Computed values

Task: estimate the r2SCAN+rVV10 result for the reaction SiH4(g) → SiH3* + H* (dissociative adsorption; SiH3 goes to the Si rest atom and H to the Si adatom) at an adatom and the nearest rest atom (bare Si and bare Si) on clean Si(111)-2×2 with adatoms (1.54 nm² cell).
Answer: length of the new Si-Si bond in the product 2.34 Å and length of the new H-Si bond in the product 1.50 Å